With r2SCAN+rVV10 with HSE06 band edges, we obtain for Fm-3m Au(110) on Ama2 Sr2GeSe4(010), fit 2 (remark: this method failed a lab check: a barrier's change between two metals on one substrate) an electron barrier of 1.31 eV and a hole barrier of 1.33 eV.

Calculations on the bismuth(01-12)/ML WSi2N4 junction with r2SCAN+rVV10 with HSE06 band edges (remark: this method failed a lab check: a barrier's change between two contacts, against spectra) yield an electron barrier of 1.03 eV and a hole barrier of 1.67 eV.

With r2SCAN+rVV10 with HSE06 band edges, we obtain for P63/mmc ZrNi3(10-11) on F-43m BAs(110) (remark: this method failed a lab check: a barrier's change between two metals on one substrate) an electron barrier of 1.28 eV and a hole barrier of 0.473 eV.

With r2SCAN+rVV10 with HSE06 band edges, we obtain for P63/mmc AuSn(0001) on R-3m KPrO2(0001) (remark: this method failed a lab check: a barrier's change between two metals on one substrate; 4f levels left out) an electron barrier of 4.29 eV and a hole barrier of 0.731 eV.